Computed values

Formula & Space group & System & Theory & Remark & Result \\
\hline
CoCrS2Br2 & P21/m, no. 11 & - & r2SCAN+rVV10 & - & magnetic moment 0.50 μ_B/atom \\
FePd4Pt4 intermetallic & C2/m, no. 12 & - & HISS & - & magnetic moment 0.78 μ_B/atom \\
InAl3As4 & Pmm2 & - & DFT-r2SCAN & - & V/N 24.1 Å³ per atom \\
Ta4Pt & I4/m & (100) surface, 7.1 Å film & r2SCAN+D3(BJ)+SOC & - & surface energy γ 3.10 J/m^2 \\
Cd3Zn3Te3SSe2 & Cm, no. 8 & - & PET-OMat-S (machine-learned potential) & - & E_form -0.53 eV atom⁻¹ \\
WCo3Al2 & P4/mmm & (110) surface, 7.7 Å film & DFT-HSE06 & doubtful: it includes the strain energy of another functional's geometry & surface energy γ 2.92 J/m^2 \\
Zr2VN2 & C2/m & (001) surface, 11.0 Å film & DFT-PBEsol & doubtful: differences from other cells or methods may come from unequal k-meshes, smearings or other settings & maximum spin magnetic moment on a single atom 0.945 Bohr magnetons \\
Ir3Zn & I4/mmm & (100) surface, 7.6 Å film & vdW-DF3-opt2 & - & workfunction 5.48 eV \\
Y4ZnC2Bi & P-6m2 & (11-20) surface, 9.1 Å film & DFT-r2SCAN & - & workfunction 2.90 eV \\
Ge8SSe3Te4 & Pm, no. 6 & neutral Te on the Se site (Te_{Se}) (site 2 of 3), 32-atom supercell, referenced to the pure elements & optB86b-vdW & doubtful: it includes the strain energy of another functional's geometry & defect formation enthalpy ΔH_f 0.40 eV \\
SnGeSeTe(11-20) & R3m, no. 160 & 6.3-Å-thick slab & HSEsol & - & calculated lowest direct bandgap 1.300 eV \\
MgHg2Zn2Te5 & R3m & (11-20) surface, 6.7 Å film & HISS & - & E_vac − E_CBM 3.55 eV \\
CaTe3O8 & C2/c & Se substituting for O (site 2 of 4), 1 in 16 & DFT-HSE06 & doubtful: two programs disagree under PBEsol & lattice parameter along the a axis 13.65 angstrom; lattice parameter b 5.928 angstrom; cell length c 10.24 angstrom; average distance from the impurity site to its closest neighbour 2.474 angstrom; relative change in mean atomic volume 12.46 % \\
AlSiP & P3m1, no. 156 & Al-site Ga (Ga_{Al}) (next to 3 P and 1 Si), on 1 of 18 sublattice sites & DFT-r2SCAN & - & lattice parameter along the a axis 3.863 angstrom; cell length c 9.527 angstrom; mean dopant–neighbour distance over the 4 closest atoms 2.395 angstrom; relative change in mean atomic volume -0.094 % \\
CoPt2Cu2 intermetallic & R3m, no. 160 & - & DFT-PBEsol & - & DOS within ~0.2 eV of E_F 0.774 states/eV per atom; spin polarisation in the vicinity of the Fermi level -53.35 %; Voigt–Reuss–Hill shear modulus 90.24 GPa; polycrystalline Young's modulus (Hill) 238.8 GPa; single-crystal elastic constant C11 394.7 GPa; single-crystal elastic constant C12 158.9 GPa \\
ScPd intermetallic & - & slab model of the (110) surface, with a thickness of about 9 Å & DFT (LDA) & - & workfunction 3.06 eV \\
CaPt4Ag intermetallic & F-43m, no. 216 & Ag-site Cd (Cd_{Ag}), on 1 of 8 sublattice sites & MACE-MPA-0 (machine-learned potential) & - & substitutional energy -0.66 eV \\
SrPtAuIn intermetallic & R3m, no. 160 & - & DFT-r2SCAN & - & lattice parameter along the a axis 4.674 angstrom; cell length c 15.62 angstrom \\
LaAg9Zn3 intermetallic & P-1, no. 2 & Ag-site Cd (Cd_{Ag}) (10-fold site), on 1 of 18 sublattice sites & DFT-PBEsol & - & DOS within ~0.4 eV of E_F 0.410 states/eV per atom \\
cesium hexachloroselenate & Fm-3m, no. 225 & neutral missing Se atom (v_{Se}), 36-atom supercell, referenced to the pure elements & DFT-PBEsol & - & defect formation enthalpy ΔH_f 4.71 eV \\
VNi2Zn intermetallic & P4/mmm, no. 123 & - & DFT-r2SCAN & - & V/N 11.6 Å³ per atom \\
indium niobate & P2/c, no. 13 & In-site Ga (Ga_{In}), on 1 of 4 sublattice sites & DFT-r2SCAN & - & calculated largest gap near E_F 3.731 eV; calculated energy of the lowest unoccupied state relative to the highest occupied state 3.731 eV \\
Hf4IrZn3 intermetallic & Pmmm, no. 47 & neutral missing Hf atom (v_{Hf}) (next to 6 Hf, 2 Ir and 6 Zn), 32-atom simulation cell & DFT-HSE06 & - & DOS within ~0.4 eV of E_F 0.353 states/eV per atom \\
copper nickel selenide (Cu3NiSe4) & P-43m, no. 215 & - & DFT-HSE06 & - & DOS within ~0.4 eV of E_F 0.489 states/eV per atom; largest normal-mode wavenumber at the simulation cell's Brillouin-zone center 239.6 1/cm \\
In2SnSiO6 & P31m, no. 157 & - & DFT-PBEsol & - & effective mass of electrons 0.24 mₑ \\
Lu2SiGeO7 & Cm & - & r2SCAN-L & - & effective mass of electrons 0.45 mₑ \\
hafnium titanium molybdenum nitride (Hf2TiMoN2) & Amm2, no. 38 & (010) surface plane, 14.9-Å-thick slab & DFT-PBEsol & - & surface energy γ 2.65 J/m^2 \\
strontium lead copper oxide (SrPbCuO3) & C2/c, no. 15 & - & DFT-r2SCAN & - & DOS within ~0.4 eV of E_F 0.144 states/eV per atom \\
vanadium(V) oxyfluoride & - & neutral missing O atom (Va_{O}) in a sheet, 40-atom simulation cell & DFT-PBEsol & doubtful: two programs disagree under PBEsol & maximum spin magnetic moment on a single atom 1.139 Bohr magnetons \\
KHfO3 & C2/c & (110) surface, 7.7 Å film & HSE12s & - & E_vac − E_CBM 0.96 eV \\
CdZn2SSe2 & Cm, no. 8 & - & SevenNet-l3i5 (machine-learned potential) & - & incompressibility 56 GPa \\
SrZr2Pt2 & I4/mmm & neutral Sr interstitial, 25-atom cell & DFT-HSE06 & doubtful: the average over energy may be far from the value at the Fermi level itself, and can even change the other way & DOS within ~0.4 eV of E_F 0.469 states/eV per atom \\